Computed values

Q: What does PET-MAD-S 1.6 (machine-learned potential) give for a sheet of Sc3Sb2AsSe3Te6 (remark: doubtful: the cell and its end members may not have kept one structure)?
A: The mixing enthalpy ΔH_mix with respect to ScSbSeTe2 and ScAsSeTe2 in the same 2D structure is -3.084 meV/atom.